Compound	Space group	Case	Method	Remark	Result
alpha-Al2O3	R-3c	Ga on Al's site next to a vacancy of O, charge +1, spin 1/2, about C1 symmetry, nucleus: O with 3 Al at 1.86 to 1.97 Å and 1 Ga at 1.90 Å, 1.9 Å from the atom with the most spin	r2SCAN on HSE06 geometries	this charge is never the stable one; the sign means little, as η is near 1	quadrupole coupling eQVzz/h of ¹⁷O 2.61 MHz
ferroelectric orthorhombic HfO₂	-	pair made of a carbon-on-oxygen substitution and a silicon-on-hafnium substitution, charge +1, spin 1/2, on the O site with 4 Hf at a mean 2.18 Å, about C1 symmetry, nucleus: O with 1 C at 1.43 Å and 3 Hf at 2.13 to 2.36 Å, 1.43 Å from the atom with the most spin	r2SCAN on HSE06 geometries	the electron may be partly the host's own	quadrupole coupling eQVzz/h of ¹⁷O -7.43 MHz; net spin on the atom (in its Voronoi cell) 0.088 electrons
monoclinic ZrO₂	P2₁/c, no. 14	pair made of an yttrium-on-zirconium substitution and a hydrogen interstitial, charge -1, spin 1/2, about C1 symmetry, nucleus: O with 4 Zr at 2.15 to 2.29 Å, 2.15 Å from the atom with the most spin	r2SCAN on HSE06 geometries	this charge is never the stable one	quadrupole coupling eQVzz/h of ¹⁷O -0.38 MHz; net spin on the atom (in its Voronoi cell) 0.070 electrons
HfZrO₄	Pc, no. 7	pair made of a lanthanum-on-hafnium substitution and an oxygen monovacancy, polar orthorhombic phase, Hf and Zr in alternate (001) planes, charge -2, spin 1/2, on the O site with 2 Hf and 1 Zr at a mean 2.11 Å, about C1 symmetry, nucleus: O with 2 Hf at 2.12 to 2.23 Å and 2 Zr at 2.17 to 2.19 Å, 2.19 Å from the atom with the most spin	r2SCAN on HSE06 geometries	-	quadrupole coupling eQVzz/h of ¹⁷O 1.00 MHz; net spin on the atom (in its Voronoi cell) 0.055 electrons